DFT results

Task: estimate the r2SCAN + a Boltzmann size-effect model result for D022 HfAl₃ ((110) surface orientation, [11̄1] transport direction, no grain boundaries, purely diffuse surface scattering, D0_22-ordered tetragonal phase) (remark: not checked against measurements; its bulk resistivity comes from a calculation that missed its lab check).
Answer: square-wire resistivity at 295 K (5 nm wide) 40.2 μΩ cm, square-wire resistivity at 295 K (10 nm wide) 24.8 μΩ cm and square-wire resistivity at 295 K (20 nm wide) 17.0 μΩ cm

Q: What does r2SCAN+SOC + a Boltzmann size-effect model give for GaCu₂Sr [#166] (orientation-averaged, single crystal, diffuse surface scattering (p = 0)) (remark: not checked against measurements; its bulk resistivity comes from a calculation that missed its lab check)?
A: The square-wire resistivity at 295 K (5 nm wide) is 90.6 μΩ cm, the square-wire resistivity at 295 K (10 nm wide) is 62.1 μΩ cm, the square-wire resistivity at 295 K (20 nm wide) is 47.4 μΩ cm and the square-wire resistivity at 295 K (50 nm wide) is 38.9 μΩ cm.

Task: estimate the r2SCAN + a Boltzmann size-effect model result for CrB-type niobium monoboride (orientation-averaged, single crystal, diffuse surface scattering (p = 0)) (remark: not checked against measurements; its bulk resistivity comes from a calculation that missed its lab check).
Answer: square-wire resistivity at 295 K (5 nm wide) 39.1 μΩ cm, square-wire resistivity at 295 K (10 nm wide) 24.5 μΩ cm, square-wire resistivity at 295 K (20 nm wide) 17.0 μΩ cm and square-wire resistivity at 295 K (50 nm wide) 12.5 μΩ cm

Task: estimate the r2SCAN + a Boltzmann size-effect model result for half-Heusler SnCuMg ((001) surface orientation, [110] transport direction, no grain boundaries, purely diffuse surface scattering) (remark: not checked against measurements; its bulk resistivity comes from a calculation that missed its lab check).
Answer: square-wire resistivity at 295 K (5 nm wide) 28.3 μΩ cm, square-wire resistivity at 295 K (10 nm wide) 16.8 μΩ cm and square-wire resistivity at 295 K (20 nm wide) 11.1 μΩ cm